Calculated properties

At the MACE-MPA-0 (machine-learned potential) level, a two-dimensional (2D) nanosheet of MnP2SnSe4S2 (remark: doubtful: the cell and its end members may not have kept one structure) shows a mixing energy relative to isostructural MnP2SnS6 and MnP2SnSe6 sheets of -2.788 meV/atom.